{"formula": "Ba4As2HBr", "sg": "R-3m", "case": "+3% biaxial strain in the (0001) plane", "xc": "SevenNet-0 (machine-learned potential)", "V/N [A^3/atom]": 36.0}
{"formula": "BaAsO3", "sg": "Fm-3m", "xc": "DFT (LDA)", "V/N [A^3/atom]": 12.6}
{"formula": "orthorhombic TiNiAl2", "sg": "#63", "xc": "BEEF-vdW", "V/N [A^3/atom]": 14.6}
{"formula": "SbSO", "sg": "I4/mmm", "case": "-1% uniaxial strain along [110]", "xc": "DFT (r2SCAN)", "V/N [A^3/atom]": 17.4}
{"formula": "SrCaN4", "sg": "C2", "xc": "DFT (r2SCAN)", "V/N [A^3/atom]": 14.0}
{"formula": "tetragonal Sc4TiC4", "sg": "#87", "xc": "DFT (r2SCAN)", "V/N [A^3/atom]": 13.8}
{"formula": "La2Rh4NiPdB2", "sg": "I4/mmm", "case": "-1.5% uniaxial strain along [001]", "xc": "DFT (r2SCAN)", "V/N [A^3/atom]": 15.2}
{"formula": "triclinic Sn5PbSi4Ge2", "sg": "#1", "xc": "DFT (PBEsol)", "V/N [A^3/atom]": 27.7}
{"formula": "orthorhombic Rb2AuBi", "sg": "#63", "xc": "DFT (LDA)", "V/N [A^3/atom]": 35.0}
{"formula": "LiScNiPb", "sg": "F-43m", "xc": "rVV10", "V/N [A^3/atom]": 16.9}
{"formula": "Sn2HfSiO8", "sg": "Imm2", "xc": "PET-MAD-S 1.6 (machine-learned potential)", "V/N [A^3/atom]": 11.1}
{"formula": "rhombohedral ZnCrF6", "sg": "#148", "xc": "r2SCAN+rVV10", "V/N [A^3/atom]": 11.4}